Calculations on a (0001)-oriented surface of HfNb₇B₈S₈ (P3m1, #156) with r²SCAN yield a surface energy γ of 0.04 J m⁻².
Calculations on Re₂TeSe₃ (P-1, #2) with r2SCAN+rVV10 yield a ρ_calc of 9.07 g/cm³, a signed distance to the hull of all other phases (positive above) of 23 meV atom⁻¹ and an atomization energy per atom of 4.79 eV/atom.